ordered In0.4Al0.6As [R3m, no. 160] by r2SCAN meta-GGA => unit cell dimension a 4.133 Å, c 50.73 Å, volumetric mass density 4.550 g/cc, average nearest-neighbour interatomic distance 2.488 Å
ordered In0.5Ga0.5Se0.75Te0.25 [Cm, no. 8] by rVV10 => modulus of rigidity (Hill average) 14.65 GPa, Young's modulus E in the Hill approximation 37.55 GPa, Poisson's ratio (Hill) 0.282